CsSmGeSe4 (P212121) / r2SCAN+rVV10 / bulk modulus: 23 GPa
SrNi₂Sn (P6₃/mmc) / DFT (r2SCAN) / mean Bader basin volume (Sr): 20.9 Å³ / mean Bader basin volume (Ni): 18.9 Å³ / mean Bader basin volume (Sn): 27.6 Å³
CaInSb (Cmcm) / r2SCAN+rVV10 / permittivity at 633 nm (ε1): 19 / permittivity at 633 nm (ε2): 7.5
La₂Pt₄AgP₃ (P4̄m2) / DFT (r2SCAN) / interband ε2 (0.5 eV): 61 / interband ε2 (0.75 eV): 22 / interband ε2 (1 eV): 18 / interband ε2 (1.25 eV): 17 / interband ε2 (1.5 eV): 13 / interband ε2 (2 eV): 14
FePd₆Au₃ (P2₁/m) / DFT (r2SCAN) / nearest neighbours (Fe–Pd): 2.60 Å / nearest neighbours (Pd–Pd): 2.68 Å / nearest neighbours (Pd–Au): 2.76 Å
MnPd₄Zn₅ (P4/mmm) / DFT (r2SCAN) / net magnetic moment: 0.00 μB per atom
CoRuS₂ (P4̄m2) / r2SCAN+rVV10 / elastic constant (C11): 199 GPa / elastic constant (C12): 112 GPa / elastic constant (C13): 22.3 GPa / elastic constant (C33): 42.7 GPa / elastic constant (C44): 15.2 GPa / elastic constant (C66): 136 GPa
OF2 (Pnma) / r2SCAN+rVV10 / mean electron effective mass: 2.30 electron masses
ZrNiCuIn (F4̄3m) / DFT (r2SCAN) / nearest neighbours (Ni–In): 2.74 Å / nearest neighbours (Zr–Cu): 2.74 Å / nearest neighbours (Zr–Ni): 2.74 Å
K2FePuO6 (Fm-3m) / r2SCAN+U / formation energy: -2.12 eV per atom
PrMgRh (Pnma) / DFT (r2SCAN) / interband ε2 (0.5 eV): 61 / interband ε2 (0.75 eV): 46 / interband ε2 (1 eV): 35 / interband ε2 (1.25 eV): 29 / interband ε2 (1.5 eV): 22 / interband ε2 (2 eV): 23
Na₅Tb₄Si₄O₁₆F (I4̄) / DFT (r2SCAN) / nearest neighbours (Si–O): 1.62 Å / nearest neighbours (Tb–O): 2.27 Å / nearest neighbours (Na–O): 2.34 Å / nearest neighbours (Tb–F): 2.51 Å
SrLaScO₄ (I4mm) / DFT (r2SCAN) / quadrupole coupling size (La): 81.6 MHz / highest NQR line (La): 17.5 MHz / field gradient Vzz (Sc): 4.45 ×10²¹ V/m² / field gradient's asymmetry (Sc): 0.00 / quadrupole coupling size (Sc): 23.7 MHz / highest NQR line (Sc): 5.08 MHz
(H3O)(H2)Cl·2H2O (Cc) / hybrid DFT (HSE06) / calculated band gap: 7.63 eV
ZrFe₄Cu (F4̄3m) / DFT (r2SCAN) / field gradient Vzz (Zr): 0.00 ×10²¹ V/m² / field gradient Vzz (Fe): -7.10 ×10²¹ V/m² / field gradient's asymmetry (Fe): 0.00 / field gradient Vzz (Cu): 0.00 ×10²¹ V/m²
La₂YAl₂ (Immm) / DFT (r2SCAN) / electrons per atom (filled shells, Al 3p): 2.2 / band centre from the Fermi level (filled shells, Al 3p): -1.55 eV